Calculated properties

* intermetallic Co₇SnAl₄ (P3̄m1, trigonal): PBEsol bulk modulus 174 GPa
* NaAlSe₂ (sodium aluminum selenide) (I4̄2d, tetragonal): PBEsol bulk modulus 29 GPa
* As₃B₄Ga₂Sb₃ (P3m1, trigonal): r²SCAN bulk modulus 94 GPa
* intermetallic Ru₅RhCo₁₀ (C222, orthorhombic): PET-OMat-S (machine-learned potential) bulk modulus 153 GPa
* ordered BAl₁.₅In₀.₅N₃ (P1, triclinic): PET-OMAD-S (machine-learned potential) bulk modulus 213 GPa
* intermetallic Hf₂NiRh (P4/mmm, tetragonal): PBEsol bulk modulus 179 GPa
* NbVSi3C5 (P3m1): SevenNet-l3i5 (machine-learned potential) bulk modulus 189 GPa
* Co6PtNi5 (Immm): MACE-MPA-0 (machine-learned potential) bulk modulus 224 GPa